Calculated properties

TiSnTe4 (I-4), Sb substituting for Sn, 1 in 5
functional: MACE-MPA-0 (machine-learned potential)
ΔE_sub: 0.6 eV

AcAlS3 (C2/m), Te substituting for S (next to 2 Al), 1 in 18
functional: PET-OMat-S (machine-learned potential)
ΔE_sub: 1.8 eV

scandium tungsten nitride (ScWN3) (P21/m), (010) slab, 3.5 Å thick film
functional: HSE06
surface energy σ: 1.2 J m⁻²

Al3In4P5Sb2 (Cm), neutral Al vacancy (site 3 of 3), periodic cell with 42 atoms
functional: LDA
remark: doubtful
total spin magnetic moment of the cell: 0.380 μ_B
largest local spin magnetic moment μ_spin: 0.074 μ_B